Simulation summary

crystal & symmetry & method & result \\
\hline
O & C2/m & DFT-r2SCAN & volume per atom 12.2 Å3/atom \\
(NH4)2WCl6 & Fm-3m & r2SCAN+rVV10 & calculated density 3.05 g/cm^3; formation energy with respect to competing phases -17 meV per atom; crystal binding energy relative to isolated atoms 3.46 eV per atom \\
RbCoS2 & Cmcm & DFT-r2SCAN & net magnetic moment μ 0.00 μB per atom \\
LiGaBO3 & P-1 & DFT-HSE06 & formation energy per atom -2.24 eV per atom \\
AgPt3O6 & R-3m & DFT-r2SCAN & computed bandgap 0.00 eV \\
Li2AuBi & P-3m1 & DFT-r2SCAN & calculated density 8.35 g/cm^3; crystal binding energy relative to isolated atoms 2.66 eV per atom; N(E_F) 0.185 per eV per atom \\
CsNiO2 & I-42d & r2SCAN+U & site magnetic moment (max.) 1.79 μB; saturation magnetisation μ_0M_s 0.00 T; min(E_non-FM) − E_FM -279 meV per magnetic atom \\
Bi3O3ClF2 & Aem2 & DFT-PBE & volume per atom 17.4 Å3/atom \\